DFT results

According to r2SCAN+rVV10, CsTlPuTe₃ [P2₁/m, #11] has an electron occupation of the 5f subshell per plutonium atom of 5.3, a centre of gravity of the occupied Pu 5f states with respect to the Fermi energy of -1.24 eV, an electron occupation of the 5s subshell per tellurium atom of 1.7, a centre of gravity of the occupied Te 5s states with respect to the Fermi energy of -10.41 eV, an electron occupation of the 5p subshell per tellurium atom of 4.4 and a centre of gravity of the occupied Te 5p states with respect to the Fermi energy of -1.84 eV. According to DFT (r2SCAN), YPt₃Ga₂ [P6₃/mmc, #194] has an electron occupation of the 4p subshell per gallium atom of 2.3 and a centre of gravity of the occupied Ga 4p states with respect to the Fermi energy of -4.10 eV.